Computed values

hexagonal Pd2Ge (space group P-62m) by DFT-PBEsol -> C33 179.1 GPa, C44 87.70 GPa, Voigt-Reuss-Hill Poisson ratio ν_VRH 0.385, longitudinal sound velocity vl (polycrystalline) 4.737 km s⁻¹, speed of sound (shear waves, polycrystal) 2.050 km s⁻¹, θD^el 281.2 K
titanium molybdenum nitride (TiMoN₂) (space group P6₃/mmc) by DFT-PBEsol -> C33 746.7 GPa, C44 236.9 GPa, Voigt-Reuss-Hill Poisson ratio ν_VRH 0.238, longitudinal sound velocity vl (polycrystalline) 9.109 km s⁻¹, speed of sound (shear waves, polycrystal) 5.341 km s⁻¹, θD^el 828.3 K
ScNiC2 (space group P4/nmm) by DFT-PBEsol -> C33 425.0 GPa, C44 74.76 GPa, Voigt-Reuss-Hill Poisson ratio ν_VRH 0.281, longitudinal sound velocity vl (polycrystalline) 7.966 km s⁻¹, speed of sound (shear waves, polycrystal) 4.394 km s⁻¹, θD^el 677.5 K
Ti₃V₃MoMn intermetallic (space group R-3) by DFT-PBEsol -> C33 221.1 GPa, C44 48.38 GPa, Voigt-Reuss-Hill Poisson ratio ν_VRH 0.445
Y3PtAg2 (space group P4/mmm) by DFT-r2SCAN -> C33 118.2 GPa, C44 33.62 GPa, Voigt-Reuss-Hill Poisson ratio ν_VRH 0.323, longitudinal sound velocity vl (polycrystalline) 3.963 km s⁻¹, speed of sound (shear waves, polycrystal) 2.027 km s⁻¹, θD^el 238.1 K
CsBrF₆ (space group R-3m) by DFT-PBEsol -> C33 19.02 GPa, C44 5.19 GPa, Voigt-Reuss-Hill Poisson ratio ν_VRH 0.312, longitudinal sound velocity vl (polycrystalline) 2.213 km s⁻¹, speed of sound (shear waves, polycrystal) 1.156 km s⁻¹, θD^el 144.7 K
bismuth indium chloride (BiInCl₆) (space group R-3) by DFT-r2SCAN -> C33 48.81 GPa, C44 22.30 GPa, Voigt-Reuss-Hill Poisson ratio ν_VRH 0.246, longitudinal sound velocity vl (polycrystalline) 3.353 km s⁻¹, speed of sound (shear waves, polycrystal) 1.945 km s⁻¹, θD^el 214.2 K
BaLuTe₂F (space group P4/mmm) by DFT-PBEsol -> C33 143.8 GPa, C44 18.42 GPa, Voigt-Reuss-Hill Poisson ratio ν_VRH 0.261, longitudinal sound velocity vl (polycrystalline) 3.745 km s⁻¹, speed of sound (shear waves, polycrystal) 2.131 km s⁻¹, θD^el 227.9 K